Calculated properties

DFT (r2SCAN) run on Zr3CuAl3Si2 (zirconium copper aluminum silicide) (space group No. 189), (10-10) face, d_slab = 11.6 Å finished: mean distance to the nearest neighbour = 2.571 Å, distance between the film's outermost nuclei = 10.11 Å, shortest distance between two atoms = 2.467 Å